Computed values

Task: estimate the DFT-HSE06 result for an In atom (bonded to 5 O at 2.08 to 2.31 Å and 1 S at 2.69 Å; bonded to the added S; 1.1 Å into the amorphous HfO2 from the interface) at an O vacancy with added S (charge +2; 2.6 Å into the amorphous HfO2 from the interface) in a stack of a-HfO2/a-In2O3 stack (remark: one small model of the interface; includes a wider rearrangement of the stack).
Answer: net charge on In from ground-state IAO population analysis 1.10 e

Task: estimate the DFT-HSE06 result for an In atom (bonded to 4 O at 2.08 to 2.16 Å and 1 N at 2.19 Å; bonded to the added N; 6.4 Å into the amorphous In3GaZn2O8 from the interface) at an O vacancy with added N (charge +1; 7.0 Å into the amorphous In3GaZn2O8 from the interface) in a stack of a-Al2O3/a-In3GaZn2O8 stack (remark: one small model of the interface; includes a wider rearrangement of the stack).
Answer: net charge on In from ground-state IAO population analysis 1.14 e